harmonic transition-state theory on rev-vdW-DF2 run on the reaction AlH(CH3)2* + TaCl5* → AlH(CH3)2Cl* + TaCl4* on Al-terminated Al3Ta(110) (remark: this method missed its lab check on barriers) finished: log10 of the forward rate coefficient in s⁻¹ per surface site at 200 °C, for unit coverages of the reactants = 7.2, log10 of the forward rate coefficient in s⁻¹ per surface site at 300 °C, for unit coverages of the reactants = 8.1, log10 of the forward rate coefficient in s⁻¹ per surface site at 400 °C, for unit coverages of the reactants = 8.7
harmonic transition-state theory on RPBE//rev-vdW-DF2 run on conversion of the ring species cyclo[C(CH2CH3)CH2CH2CH2CHCH]* to cyclo[C(CH2CH3)CH2CH2CHCHCH]* with release of H* onto Ru(10-11) finished: log10 of the forward rate constant in s⁻¹ at 200 °C = 11.3, log10 of the forward rate constant in s⁻¹ at 300 °C = 11.6, log10 of the forward rate constant in s⁻¹ at 400 °C = 11.8, log10 of the reverse rate constant in s⁻¹ at 300 °C, per site at unit coverages = 7.1
harmonic transition-state theory on rev-vdW-DF2 run on cleavage of hydrogen from surface-bound SiHCH3, with SiCH3 and H both staying adsorbed, on C54-TiSi2(111) terminated by silicon (remark: this method missed its lab check on barriers) finished: log10 of the forward rate constant in s⁻¹ at 200 °C = 9.6, log10 of the forward rate constant in s⁻¹ at 300 °C = 10.2, log10 of the forward rate constant in s⁻¹ at 400 °C = 10.6, log10 of the reverse rate constant in s⁻¹ at 300 °C, per site at unit coverages = 9.6
harmonic transition-state theory on optB88-vdW//rev-vdW-DF2 run on decomposition of surface-bound CHCHC to surface-bound CCHC and H on Rh(111) with 4.0 coadsorbed C atoms per nm², supercell area of 1.01 nm² (remark: the same calculation in rev-vdW-DF2 missed its lab check on clean surfaces' barriers; the layer rearranges into a higher form than its reference, and a lower one may exist) finished: log10 of the forward rate constant in s⁻¹ at 200 °C = 5.3, log10 of the forward rate constant in s⁻¹ at 300 °C = 6.7, log10 of the forward rate constant in s⁻¹ at 400 °C = 7.6, log10 of the reverse rate constant in s⁻¹ at 300 °C, per site at unit coverages = 9.2
harmonic transition-state theory on r2SCAN+rVV10//rev-vdW-DF2 run on the reaction MoCl* → Mo* + Cl* on Mo(321) (remark: the same calculation in rev-vdW-DF2 missed its lab check on barriers) finished: log10 of the forward rate constant in s⁻¹ at 200 °C = 9.7, log10 of the forward rate constant in s⁻¹ at 300 °C = 10.2, log10 of the forward rate constant in s⁻¹ at 400 °C = 10.6, log10 of the reverse rate constant in s⁻¹ at 300 °C, per site at unit coverages = 9.5
harmonic transition-state theory on optB88-vdW//rev-vdW-DF2 run on splitting of chemisorbed AlCl4 into adsorbed AlCl3 and a chlorine adatom on Al-terminated Al3Ti(110) (remark: the same calculation in rev-vdW-DF2 missed its lab check on barriers) finished: log10 of the forward rate constant in s⁻¹ at 200 °C = 12.2, log10 of the forward rate constant in s⁻¹ at 300 °C = 12.3, log10 of the forward rate constant in s⁻¹ at 400 °C = 12.3, log10 of the reverse rate constant in s⁻¹ at 300 °C, per site at unit coverages = 8.8
harmonic transition-state theory on RPBE//rev-vdW-DF2 run on the reaction CH3C(CH)CH2* → CH3C(CH)CH* + H* on Si-terminated hexagonal MoSi2(10-11) finished: log10 of the forward rate constant in s⁻¹ at 200 °C = 5.2, log10 of the forward rate constant in s⁻¹ at 300 °C = 6.6, log10 of the forward rate constant in s⁻¹ at 400 °C = 7.5, log10 of the reverse rate constant in s⁻¹ at 300 °C, per site at unit coverages = 3.9
harmonic transition-state theory on r2SCAN+rVV10//rev-vdW-DF2 run on the reaction cyclo[C(CH2CH3)(Si)CHCHCHCH]* → (EtCp)* + Si* on Ni/Si-terminated NiSi(111) (remark: the same calculation in rev-vdW-DF2 missed its lab check on barriers) finished: log10 of the forward rate constant in s⁻¹ at 200 °C = 9.8, log10 of the forward rate constant in s⁻¹ at 300 °C = 10.5, log10 of the forward rate constant in s⁻¹ at 400 °C = 11.0, log10 of the reverse rate constant in s⁻¹ at 300 °C, per site at unit coverages = 2.4
harmonic transition-state theory on RPBE//rev-vdW-DF2 run on AlClI3* → AlClI2* + I* on Al/Rh-terminated RhAl(110) (remark: the saddle is mainly another motion than the bond's breaking; further bonds break past the saddle) finished: log10 of the forward rate constant in s⁻¹ at 200 °C = 11.1, log10 of the forward rate constant in s⁻¹ at 300 °C = 11.3, log10 of the forward rate constant in s⁻¹ at 400 °C = 11.5
harmonic transition-state theory on r2SCAN+rVV10//rev-vdW-DF2 run on reaction Ir(MeCp)(chd)* → Ir(cyclo[CH2CHCHCHCHCH])(MeCp)* + H* on Ir(111) precovered with 1.2 (MeCp) per nm², 1.61 nm² cell, chd: 1,3-cyclohexadiene (remark: the same calculation in rev-vdW-DF2 missed its lab check on clean surfaces' barriers; may be too fast, as any rise to the separated fragments isn't counted) finished: log10 of the forward rate constant in s⁻¹ at 200 °C = 9.2, log10 of the forward rate constant in s⁻¹ at 300 °C = 9.7, log10 of the forward rate constant in s⁻¹ at 400 °C = 10.1
harmonic transition-state theory on rev-vdW-DF2 run on CHCCHCHCCHO* fragmentation step giving CHCCHCHC* + HCO* on an W(110) slab (remark: this method missed its lab check on barriers) finished: log10 of the forward rate constant in s⁻¹ at 200 °C = 5.0, log10 of the forward rate constant in s⁻¹ at 300 °C = 6.4, log10 of the forward rate constant in s⁻¹ at 400 °C = 7.4, log10 of the reverse rate constant in s⁻¹ at 300 °C, per site at unit coverages = 1.9
harmonic transition-state theory on RPBE//rev-vdW-DF2 run on the reaction CoCp2* → Co(cyclo[CCHCHCHCH])(Cp)* + H* on Co/Si-terminated CoSi(100) finished: log10 of the forward rate constant in s⁻¹ at 200 °C = 9.4, log10 of the forward rate constant in s⁻¹ at 300 °C = 9.9, log10 of the forward rate constant in s⁻¹ at 400 °C = 10.3, log10 of the reverse rate constant in s⁻¹ at 300 °C, per site at unit coverages = 10.2, log10 of the reactive sticking probability at 300 °C = -6.4
harmonic transition-state theory on RPBE//rev-vdW-DF2 run on the reaction AlCl2I* → AlClI* + Cl* on Al/Ni-terminated NiAl(110) (remark: a pose with a barely broken bond is lower) finished: log10 of the forward rate constant in s⁻¹ at 200 °C = 8.0, log10 of the forward rate constant in s⁻¹ at 300 °C = 8.9, log10 of the forward rate constant in s⁻¹ at 400 °C = 9.4
harmonic transition-state theory on r2SCAN+rVV10//rev-vdW-DF2 run on splitting of chemisorbed SiClF2 into adsorbed SiClF and a fluorine adatom on Si-terminated Mo3Si(110) (remark: the same calculation in rev-vdW-DF2 missed its lab check on barriers) finished: log10 of the forward rate constant in s⁻¹ at 200 °C = 5.2, log10 of the forward rate constant in s⁻¹ at 300 °C = 6.5, log10 of the forward rate constant in s⁻¹ at 400 °C = 7.5, log10 of the reverse rate constant in s⁻¹ at 300 °C, per site at unit coverages = 10.4
harmonic transition-state theory on optB88-vdW//rev-vdW-DF2 run on the reaction CH3CHCH2* → CH2CHCH2* + H* on Cu(111) (remark: the same calculation in rev-vdW-DF2 missed its lab check on barriers) finished: log10 of the forward rate constant in s⁻¹ at 200 °C = 2.0, log10 of the forward rate constant in s⁻¹ at 300 °C = 3.8, log10 of the forward rate constant in s⁻¹ at 400 °C = 5.1, log10 of the reverse rate constant in s⁻¹ at 300 °C, per site at unit coverages = 6.9, log10 of the reactive sticking probability at 300 °C = -8.7